At the rVV10 level, SnMgGe2O6 [R3, No. 146] shows a bulk modulus of 64 GPa.